formula & symmetry & system & functional & remark & result \\
\hline
HgSnS & P3m1 & electron transport & r2SCAN+SOC & The undoped crystal's own electrons and holes change the coefficient by 10 μV/K or more up to 10¹⁹ per cm³ at 600 K and up to 10¹⁹ at 900 K, and the second set's often at heavier doping and lower temperature too. Those values hang on the gap, and on giving electrons and holes the same relaxation time. r2SCAN usually makes a gap too narrow. HSE06 gives these bands a gap of 0.62 eV & Seebeck coefficient at 600 K and a carrier concentration of 1e+18 cm⁻³ -242 μV K⁻¹; Seebeck coefficient at 600 K and a carrier concentration of 1e+19 cm⁻³ -355 μV K⁻¹; Seebeck coefficient at 600 K and a carrier concentration of 1e+20 cm⁻³ -183 μV K⁻¹; Seebeck coefficient at 600 K and a carrier concentration of 1e+21 cm⁻³ -70 μV K⁻¹ \\
strontium feldspar (SrAl$_2$Si$_2$O$_8$) & - & 1s core orbital of oxygen & HSE06 & - & core-level binding energy referenced to the VBM 527.43 eV \\
hexagonal PdTe & - & - & r2SCAN & - & Drude plasma frequency 5.7 eV; v$_F$,rms 0.61 ×10⁶ m/s; logarithmic average phonon frequency ω$_{log}$ 9.4 meV; α²F(ω)/ω-weighted RMS phonon energy 11 meV; electron-phonon coupling constant λ times mean square phonon energy 97 meV²; phonon energy at which the cumulative electron-phonon coupling λ(ω) reaches half its total 9.8 meV \\
Pb4TiO6 & Cc & - & r2SCAN & signs depend on the cell's orientation & piezoelectric constant d31 -15.8 pC/N; piezoelectric constant d32 5.8 pC/N; piezoelectric constant d33 19.9 pC/N; piezoelectric constant d35 1.7 pC/N \\